Compound	Space group	System	Method	Lowest optical phonon at the zone centre (negative if imaginary) [cm⁻¹]
SnCd3SSe3	R3m	at 0.5 GPa	r²SCAN	48.83